Computed values

elementary step CH3CH(CH3)CH3* + * → CH3C(CH3)CH3* + H* on RuAl(100) with Al termination / rev-vdW-DF2 / breaking C-H bond distance at the TS: 1.59 Å / modulus of the imaginary harmonic frequency of the transition structure on a rigid slab: 1280 cm^-1 / q_ads(TS), net Bader charge: -0.69 e / ΔZPE‡ (forward): -0.18 eV
elementary step *EtCp → *cyclo[C(CHCH3)CHCHCHCH] + *H over Ru(0001) / rev-vdW-DF2 / breaking C-H bond distance at the TS: 1.46 Å / modulus of the imaginary harmonic frequency of the transition structure on a rigid slab: 839 cm^-1 / q_ads(TS), net Bader charge: -0.40 e / ΔZPE‡ (forward): -0.12 eV
reaction Ir(EtCp)(CO)2* → Ir(cyclo[C(CHCH3)CHCHCHCH])(CO)2* + H* on Ir(111) / rev-vdW-DF2 / breaking C-H bond distance at the TS: 1.59 Å / modulus of the imaginary harmonic frequency of the transition structure on a rigid slab: 560 cm^-1 / q_ads(TS), net Bader charge: -0.12 e / ΔZPE‡ (forward): -0.19 eV
reaction Rh(EtCp)(chd)* → Rh(cyclo[C(CHCH3)CHCHCHCH])(chd)* + H* on Rh(111) precovered with 10.2 H per nm², 1.57 nm² cell, chd: 1,3-cyclohexadiene / rev-vdW-DF2 / breaking C-H bond distance at the TS: 1.44 Å / modulus of the imaginary harmonic frequency of the transition structure on a rigid slab: 850 cm^-1 / q_ads(TS), net Bader charge: 0.20 e / ΔZPE‡ (forward): -0.17 eV
the reaction cyclo[C(CH)CHCHCHCHCH]* + O* → cyclo[C(C)CHCHCHCHCH]* + OH* on Mo(110) / rev-vdW-DF2 / breaking C-H bond distance at the TS: 1.56 Å / H-O separation at the saddle point for the nascent bond: 1.23 Å / modulus of the imaginary harmonic frequency of the transition structure on a rigid slab: 1444 cm^-1 / q_ads(TS), net Bader charge: -2.52 e / ΔZPE‡ (forward): -0.12 eV
CH3CCH3_ad → CH3CCH2_ad + H_ad on TiSi2(021) (C49 phase, Si termination, axes b > c > a) / rev-vdW-DF2 / breaking C-H bond distance at the TS: 1.53 Å / modulus of the imaginary harmonic frequency of the transition structure on a rigid slab: 590 cm^-1 / q_ads(TS), net Bader charge: -1.18 e / ΔZPE‡ (forward): -0.15 eV
dissociation of adsorbed CH2CH into adsorbed CH2C and H on W(110) / rev-vdW-DF2 / breaking C-H bond distance at the TS: 1.68 Å / modulus of the imaginary harmonic frequency of the transition structure on a rigid slab: 823 cm^-1 / q_ads(TS), net Bader charge: -1.09 e / ΔZPE‡ (forward): -0.09 eV
reaction C2H5* → C2H4* + H* on Si-terminated ZrSi2(021) (axes c < a < b) / rev-vdW-DF2 / breaking C-H bond distance at the TS: 1.75 Å / modulus of the imaginary harmonic frequency of the transition structure on a rigid slab: 527 cm^-1 / q_ads(TS), net Bader charge: -1.31 e / ΔZPE‡ (forward): -0.19 eV
dissociation of adsorbed CH2CHCCH into adsorbed CH2CHCC and H on Cu(111) / rev-vdW-DF2 / breaking C-H bond distance at the TS: 1.47 Å / modulus of the imaginary harmonic frequency of the transition structure on a rigid slab: 1042 cm^-1 / q_ads(TS), net Bader charge: -0.43 e / ΔZPE‡ (forward): -0.20 eV
dissociation of adsorbed CH3C(O)CHC(CH2)O into adsorbed CH2C(O)CHC(CH2)O and H on Co(0001) / rev-vdW-DF2 / breaking C-H bond distance at the TS: 1.51 Å / modulus of the imaginary harmonic frequency of the transition structure on a rigid slab: 955 cm^-1 / q_ads(TS), net Bader charge: -1.33 e / ΔZPE‡ (forward): -0.15 eV
the reaction CH3CH2CHC* → CH3CHCHC* + H* on Ru/Si-terminated CsCl-type RuSi(110) / rev-vdW-DF2 / breaking C-H bond distance at the TS: 1.85 Å / modulus of the imaginary harmonic frequency of the transition structure on a rigid slab: 22 cm^-1 / q_ads(TS), net Bader charge: -1.21 e / ΔZPE‡ (forward): -0.12 eV